| Compound | Space group | Case | Functional | Volume per atom [A^3/atom] |
|---|---|---|---|---|
| BiSbSeTe2 | C2/m | - | r2SCAN+D3(BJ) | 31.9 |
| ScCu2InO4 | P-3m1 | +2% (0001) biaxial strain | DFT-PBE | 14.2 |